Calculations on the Ga<sub>Ge</sub> defect (5-fold site) in CoLaGe<sub>3</sub> (No. 107) (1 in 15) with MACE-MPA-0 (machine-learned potential) yield a substitution energy of 0.11 eV.

Calculations on Ti2Ru (Cmcm) with HISS yield a density of states within about 0.4 eV of the Fermi level of 0.490 states/eV per atom.

Calculations on the neutral N<sub>i</sub> defect in Zr<sub>4</sub>N<sub>3</sub> (No. 139) (35-atom cell, N-rich) with HSE06 (remark: doubtful: it includes the strain energy of another functional's geometry) yield a formation energy of -3.98 eV.

Calculations on Ir<sub>3</sub>Ru<sub>3</sub>Zr<sub>2</sub>HfSc<sub>3</sub> (No. 44) with r2SCAN yield a density of states within about 0.4 eV of the Fermi level of 0.300 states/eV per atom, a shear modulus (Hill average) of 91.43 GPa, a Young's modulus (Hill average) of 236.3 GPa, an energy of mixing from ScZrRuIr and ScHfRuIr in the F-43m structure of 0.647 meV/atom, a Poisson's ratio (Hill average) of 0.292 and a longitudinal speed of sound in a polycrystal of 5.260 km/s.